First-principles data

InAl₂Sb₃ (Cc), interstitial H by DD-RSH-CAM => ε(+1/-1) − E_v 0.63 eV, E_c − ε(+1/-1) 1.04 eV
Bi₂Se₂S (R3m), S vacancy by DD-RSH-CAM (remark: further charges may be stable) => ε(+2/0) − E_v 0.98 eV, E_c − ε(+2/0) 0.05 eV
In₃AlSb₄ (I4̄2m), interstitial H by HSE06 hybrid DFT => ε(+1/-1) − E_v 0.53 eV, E_c − ε(+1/-1) 0.30 eV
glassy Si₂N₂O, F replacing N, avg. over sites by r2SCAN meta-GGA (remark: the same calculation in HSE06 failed its lab check in oxides; a learned potential made the glass) => ε(+2/+1) − E_v 1.30 eV, ε(+1/0) − E_v 0.83 eV, ε(+2/0) − E_v 1.07 eV
fergusonite YTaO₄ (C2/c), W replacing Ta by r2SCAN with HSE06 band edges (remark: further charges may be stable) => ε(+1/0) − E_v 4.02 eV, E_c − ε(+1/0) 1.70 eV, ε(0/-1) − E_v 4.72 eV, E_c − ε(0/-1) 0.99 eV, ε(-1/-3) − E_v 5.47 eV, E_c − ε(-1/-3) 0.24 eV
amorphous Zr2Al2O7, interstitial Ag, mean over sites by r2SCAN meta-GGA (remark: the same calculation in HSE06 failed its lab check; a learned potential made the glass) => ε(+3/+2) − E_v -0.11 eV, ε(+2/+1) − E_v 0.15 eV, ε(+1/0) − E_v 3.38 eV, ε(0/-1) − E_v 3.10 eV, ε(+3/+1) − E_v 0.02 eV, ε(+1/-1) − E_v 3.24 eV
Ag₂Sc₂HfS₆ (P3̄1m), S vacancy by DD-RSH-CAM (remark: further charges may be stable; The perfect crystal gains by a distortion that a defect or a carrier set off in another calculation, so it is probably unstable at 0 K, and these numbers are for the undistorted form) => ε(+2/0) − E_v 1.14 eV, E_c − ε(+2/0) 0.99 eV
diamond cubic Si (Fd-3m), N on Si's site by HSE06 hybrid DFT => ε(+1/0) − E_v 0.34 eV, E_c − ε(+1/0) 0.81 eV, ε(0/-1) − E_v 0.90 eV, E_c − ε(0/-1) 0.25 eV; vs experimental value: Si (Fd-3m): defect level below the conduction band = 0.045 eV (for N, donor, electrical), defect level below the conduction band = 0.33 eV (for N, donor, off-center substitutional site)
Ba2TmNbO6 (Fm-3m), N on O's site by r2SCAN with HSE06 band edges (remark: further charges may be stable; 4f levels left out) => ε(+3/+2) − E_v 0.93 eV
monoclinic HfO2 (P21/c), interstitial C by r2SCAN with HSE06 band edges (remark: further charges may be stable) => ε(+1/0) − E_v 3.61 eV
Bi₃InSn₂Se₈ (C2/m), Mn replacing In by r2SCAN+rVV10 with HSE06 band edges (remark: further charges may be stable) => ε(0/-1) − E_v 0.17 eV, E_c − ε(0/-1) 0.48 eV
antiperovskite Sr₃SnO, B replacing Sn by HSE06 hybrid DFT => ε(0/-1) − E_v 0.05 eV, E_c − ε(0/-1) 0.10 eV
orthorhombic MgGeN₂, native Ge interstitial by r2SCAN with HSE06 band edges (remark: further charges may be stable) => ε(+4/+2) − E_v 1.92 eV, E_c − ε(+4/+2) 2.22 eV
ZnRh2Se4 (Fd-3m), Se vacancy by DD-RSH-CAM => ε(+2/+1) − E_v 0.14 eV, E_c − ε(+2/+1) 1.22 eV, ε(-1/-2) − E_v 1.31 eV, E_c − ε(-1/-2) 0.04 eV
3R-WSe₂, Se vacancy, 3a site at (0, 0, 0.25) by HSE06 hybrid DFT => ε(0/-1) − E_v 1.12 eV, E_c − ε(0/-1) 0.42 eV
TaON (C2/m), native O interstitial by DD-RSH-CAM => ε(+2/0) − E_v 2.03 eV, E_c − ε(+2/0) 1.83 eV, ε(0/-2) − E_v 3.51 eV, E_c − ε(0/-2) 0.35 eV
BiSb₇Te₁₂ (C2/m), Te on the Sb site, 4i Wyckoff site with reduced coordinates (0.39, 0, 0.19) by HSE06 hybrid DFT (remark: further charges may be stable) => ε(+1/-1) − E_v 0.22 eV, E_c − ε(+1/-1) 0.26 eV
Ge₂SiAs₃ (C2/m), As vacancy, 4i Wyckoff site with reduced coordinates (0.34, 0, 0.95) by DD-RSH-CAM => ε(+1/0) − E_v 0.03 eV, E_c − ε(+1/0) 1.08 eV, ε(0/-1) − E_v 0.46 eV, E_c − ε(0/-1) 0.65 eV, ε(-1/-2) − E_v 0.93 eV, E_c − ε(-1/-2) 0.18 eV
arsenopyrite-type RuSbS, Sb vacancy by HSE06 hybrid DFT (remark: further charges may be stable) => ε(+2/+1) − E_v 0.24 eV, E_c − ε(+2/+1) 1.30 eV, ε(+1/-1) − E_v 0.50 eV, E_c − ε(+1/-1) 1.04 eV, ε(-1/-2) − E_v 1.13 eV, E_c − ε(-1/-2) 0.42 eV
ScNbO4 (Pnc2), Ti on Nb's site by r2SCAN with HSE06 band edges => ε(0/-1) − E_v 1.11 eV, E_c − ε(0/-1) 3.81 eV
rock-salt BaO (Fm-3m), C on O's site by HSE06 hybrid DFT (remark: further charges may be stable) => ε(+4/+2) − E_v 2.16 eV, E_c − ε(+4/+2) 1.16 eV, ε(+2/0) − E_v 2.17 eV, E_c − ε(+2/0) 1.16 eV
yavapaiite-type BaSn(PO₄)₂, O vacancy, 4i Wyckoff site with reduced coordinates (0.31, 0, 0.88) by DD-RSH-CAM (remark: further charges may be stable) => ε(+2/0) − E_v 4.64 eV, E_c − ε(+2/0) 3.87 eV
IrF₃ (R3̄c), vanadium replacing Ir by r2SCAN with HSE06 band edges (remark: further charges may be stable) => ε(+2/0) − E_v 0.05 eV, E_c − ε(+2/0) 3.18 eV, E_c − ε(0/-1) 0.68 eV
Na₃SbO₃ (I4̄3m), Ce replacing Na by r2SCAN with HSE06 band edges => ε(+3/+2) − E_v 0.21 eV
PoO2 (Fm-3m), Ta on Po's site by r2SCAN with HSE06 band edges (remark: further charges may be stable) => ε(+1/0) − E_v 2.58 eV
glassy HfSiO₄, Ni replacing Hf, avg. over sites by HSE06 hybrid DFT (remark: this method failed its lab check; a learned potential made the glass) => ε(-1/-2) − E_v 2.01 eV, E_c − ε(-1/-2) 3.93 eV, ε(-2/-3) − E_v 5.23 eV, E_c − ε(-2/-3) 0.71 eV
pyrite PtN₂, N vacancy by HSE06 hybrid DFT => ε(+1/0) − E_v 0.74 eV, E_c − ε(+1/0) 1.71 eV, ε(0/-1) − E_v 1.33 eV, E_c − ε(0/-1) 1.12 eV
Ga₂GeTe (I4̄2d), Te on the Ga site by HSE06 hybrid DFT => ε(+1/0) − E_v 0.24 eV, E_c − ε(+1/0) 0.89 eV, ε(0/-1) − E_v 0.55 eV, E_c − ε(0/-1) 0.58 eV
4H-SiC (P63mc), P on Si's site, site 2a at 0 0 0 by r2SCAN with HSE06 band edges (remark: further charges may be stable) => ε(+1/0) − E_v 3.09 eV; vs experimental value: SiC (4H, P63mc): defect level below the conduction band = 53 meV, or 0.053 eV (for P, donor, hexagonal site, electrical measurements)
Ag₂CdGeTe₃Se (Cm), Cr replacing Ge by DD-RSH-CAM => ε(0/-1) − E_v 0.24 eV, E_c − ε(0/-1) 0.54 eV
zinc blende GeSi (F4̄3m), interstitial Mn by DD-RSH-CAM (remark: further charges may be stable) => ε(+2/+1) − E_v 0.77 eV, E_c − ε(+2/+1) 0.24 eV
chalcostibite CuSbS2 (Pnma), interstitial S by DD-RSH-CAM => ε(+1/0) − E_v 0.56 eV, E_c − ε(+1/0) 1.22 eV, ε(0/-2) − E_v 1.24 eV, E_c − ε(0/-2) 0.54 eV